{"formula": "an extra S atom in amorphous WSi2", "case": "in one cell, at the highest saddle of the easiest endless path, with nearby atoms Si 2.11, Si 2.13, W 2.31 Å away, without zero-point energy", "xc": "r²SCAN", "remark": "not checked against measurements; for H in metallic glasses such barriers are mostly above the measured ones; a learned potential made the glass", "activation energy of permeation (per atom, from triplet S2 gas) [eV]": 2.48}
{"formula": "added carbon atom in amorphous W64B20N16", "case": "in one cell, at the highest saddle of the easiest endless path, with nearby atoms W 1.95, W 1.97, W 2.04, W 2.48 Å away, without zero-point energy", "xc": "r²SCAN", "remark": "not checked against measurements; for H in metallic glasses such barriers are mostly above the measured ones; a learned potential made the glass", "activation energy of permeation (per atom, from diamond) [eV]": 2.32}